[r2SCAN] CaFeIn₃O₄ (Cm, no. 8): formation enthalpy = -1.7 eV/atom
[r2SCAN+rVV10] KFeTe₂(112) surface (I-42d, no. 122) (remark: may be polar): surface energy per unit area = 0.4 J m⁻²